First-principles data

formula & case & method & remark & stable charge q for E$_{F}$ at the VBM of orthorhombic HfO$_{2}$ [e] & stable charge state with the Fermi level at the CBM of orthorhombic HfO$_{2}$ [e] \\
\hline
interstitial-type H defect near the interface of an orthorhombic HfO$_{2}$(100) layer on non-crystalline Al$_{2}$O$_{3}$ & depth of 3.5 Å in amorphous Al$_{2}$O$_{3}$ from interface 1, 1 O neighbor(s) in charge state +1, 2 Al neighbor(s) in charge state -1 & r²SCAN & one site in one model; shallow levels aren't counted; its depth differs with its charge & 1 & -1 \\